r2SCAN run on NiPt2 (space group I4/mmm, no. 139) finished: plasma frequency = 7.40 eV, rms Fermi velocity = 6.22 ×10⁵ m/s, resistivity times mean free path = 6.36 ×10⁻¹⁶ Ω m², lowest plasma frequency = 6.62 eV, highest plasma frequency = 7.76 eV, resistivity times mean free path along best axis = 5.77 ×10⁻¹⁶ Ω m²
r2SCAN run on ScZrTiIn (space group P4/nmm, no. 129) finished: states at the Fermi level per eV per atom of its element (Sc 3d) = 0.99, states at the Fermi level per eV per atom of its element (Zr 4d) = 0.74, states at the Fermi level per eV per atom of its element (Ti 3d) = 1.07, states at the Fermi level per eV per atom of its element (In 5s) = 0.017, states at the Fermi level per eV per atom of its element (In 5p) = 0.23
r2SCAN run on La2Cu3AuGa4 (space group P-4m2, no. 115) finished: resistivity times mean free path along worst axis = 16.4 ×10⁻¹⁶ Ω m²
r2SCAN run on TiNb2Ir (space group P4_2/mmc, no. 131) finished: mean Bader basin volume (Ti) = 11.1 Å³, mean Bader basin volume (Nb) = 15.2 Å³, mean Bader basin volume (Ir) = 25.1 Å³
r2SCAN+rVV10 run on Rb2MnCr2Se6 (space group C2/m) finished: electron density of states mass = 1.4 m_e, effective density of conduction states at 300 K = 4.4e+19 per cm³, distance to the next conduction band of its spin = 0.10 eV, distance to the conduction bottom of the other spin = 0.73 eV, hole mass = 1.6 m_e, hole density of states mass = 2.3 m_e
r2SCAN+U+rVV10 run on RbSrMnCl5 (space group C2/c) finished: mean Bader charge (Rb) = 0.88 e, mean Bader charge (Sr) = 1.63 e, mean Bader charge (Mn) = 1.42 e, mean Bader charge (Cl) = -0.79 e
r2SCAN+rVV10 run on C11H14CuN4O7 (space group P-1, no. 2) finished: nearest neighbours (O–H) = 0.97 Å, nearest neighbours (N–H) = 1.02 Å, nearest neighbours (C–H) = 1.08 Å, nearest neighbours (C–O) = 1.24 Å, nearest neighbours (C–N) = 1.33 Å, nearest neighbours (Cu–N) = 1.90 Å
r2SCAN+rVV10 run on La3NTe3 (space group C2/m) finished: mean Bader basin volume (La) = 23.2 Å³, mean Bader basin volume (N) = 16.9 Å³, mean Bader basin volume (Te) = 44.7 Å³
r2SCAN run on Sc3Rh3Ge2As (space group P-62m, no. 189) finished: reflectance (450 nm) = 47 %, reflectance (550 nm) = 41 %, reflectance (633 nm) = 45 %, reflectance (650 nm) = 46 %
r2SCAN run on CoAl2 (space group Fddd, no. 70) finished: interband ε2 (0.5 eV) = 71, interband ε2 (0.75 eV) = 48, interband ε2 (1 eV) = 26, interband ε2 (1.25 eV) = 19, interband ε2 (1.5 eV) = 14, interband ε2 (2 eV) = 13
HSE06 run on Ag3BiO4 (space group P-43n, no. 218) finished: calculated band gap with spin-orbit coupling = 0.00 eV
r2SCAN run on Zr3Ir2AuZn3 (space group P-62m, no. 189) finished: states at Fermi level with spin-orbit coupling = 0.49 per eV per atom
r2SCAN run on Ni3PdSi4 (space group P21/m) finished: permittivity at 633 nm (ε1) = 6.2, permittivity at 633 nm (ε2) = 19
r2SCAN + SOC run on Tl3Zn2Cl2F5 (space group I4/mmm, no. 139) finished: r2SCAN gap with the coupling = 2.98 eV
r2SCAN run on Li2VHO2 (space group P-3m1, no. 164) finished: formation energy = -1.85 eV/atom
r2SCAN run on MoFeGa (space group P-62m, no. 189) finished: mean Bader charge (Mo) = 0.29 e, mean Bader charge (Fe) = -0.15 e, mean Bader charge (Ga) = -0.14 e
HSE06 run on CsPmCr2O8 (space group P-3m1, no. 164) (remark: 4f levels left out) finished: calculated least direct gap = 4.07 eV
r2SCAN run on Ni7SiAs2P2 (space group I4/mmm, no. 139) finished: unscreened plasma energy of free electrons = 4.35 eV, least unscreened plasma energy over polarisations = 1.15 eV, lowest plasmon = 19.99 eV, plasmonic quality −ε1/ε2 at 633 nm = 0.42, sunlight absorbed by an opaque piece = 34 %, daylight through a 10 nm film = 19 %
r2SCAN run on La2CuN (space group Cmcm, no. 63) finished: volume = 21.4 Å³/atom
r2SCAN run on Ca2Fe6P5 (space group I4/mmm, no. 139) finished: states at the Fermi level per eV per atom of its element (Ca 3d) = 0.090, states at the Fermi level per eV per atom of its element (Fe 3d) = 0.54, states at the Fermi level per eV per atom of its element (P 3p) = 0.14
r2SCAN run on CsRbZrF6 (space group P-31c, no. 163) finished: calculated least direct gap = 7.53 eV
r2SCAN run on CaMg4Zn (space group Pmma, no. 51) (remark: metallic, and in good metals electrons carry most of the heat) finished: bulk over shear modulus = 1.89, longitudinal sound speed = 5.21 km/s, transverse sound speed = 2.90 km/s, mean sound speed = 3.23 km/s, Debye temperature = 333 K, minimum lattice thermal conductivity = 0.74 W/(m K)
r2SCAN+rVV10 run on C19H17NaO19Zn3 (space group P1, no. 1) finished: mean Bader basin volume (Na) = 8.5 Å³, mean Bader basin volume (Zn) = 9.3 Å³, mean Bader basin volume (H) = 3.5 Å³, mean Bader basin volume (C) = 8.5 Å³, mean Bader basin volume (O) = 16.1 Å³
r2SCAN run on Pd3Au3Zn2 (space group P-62m, no. 189) finished: states at Fermi level with spin-orbit coupling = 0.28 per eV per atom
r2SCAN run on Zr2VMn3 (space group R-3m, no. 166) finished: resistivity times mean free path along worst axis = 30.5 ×10⁻¹⁶ Ω m², spin polarisation of current = 51 %
r2SCAN+rVV10 run on C6H4Br2 (space group P2_1/c, no. 14) finished: gap slope with pressure = -131 meV/GPa, calculated gap slope with log volume = 1.38 eV, calculated least direct gap slope with log volume = 0.04 eV, hydrostatic bulk modulus = 10.5 GPa
r2SCAN + SOC run on CaSb2S4 (space group C2, no. 5) finished: valence spin splitting = 0.00 meV, valence spin splitting coefficient α = 0.12 eV Å, conduction spin splitting = 6 meV, conduction spin splitting coefficient α = 0.11 eV Å
r2SCAN run on CsSbBrF3 (space group P-1, no. 2) finished: electrons per atom (filled shells, Br 4p) = 5.6, band centre from the valence band top (filled shells, Br 4p) = -0.81 eV, electrons per atom (filled shells, F 2p) = 5.6, band centre from the valence band top (filled shells, F 2p) = -3.91 eV
r2SCAN run on Ag2Au2Zn7 (space group C2/m) finished: plasma frequency = 7.74 eV, rms Fermi velocity = 12.5 ×10⁵ m/s, resistivity times mean free path = 10.7 ×10⁻¹⁶ Ω m², lowest plasma frequency = 7.18 eV, highest plasma frequency = 8.09 eV, resistivity times mean free path along best axis = 10.0 ×10⁻¹⁶ Ω m²
r2SCAN run on TiMoGa6 (space group P4/mmm, no. 123) finished: quadrupole coupling size (Mo) = 5.71 MHz, highest NQR line (Mo) = 1.71 MHz
r2SCAN run on ScNiZn5 (space group P4/mmm) finished: mean Bader basin volume (Sc) = 11.0 Å³, mean Bader basin volume (Ni) = 14.5 Å³, mean Bader basin volume (Zn) = 16.6 Å³
r2SCAN run on Na2Ga2GeS6 (space group Fdd2, no. 43) finished: shear modulus = 9.9 GPa, Young's modulus = 26.7 GPa, Poisson ratio = 0.35, density = 2.86 g/cm³, hydrostatic bulk modulus = 27.1 GPa, universal anisotropy index = 3.4 [lab value: density 2.944 g/cm³ (orthorhombic, calculated from X-ray cell)]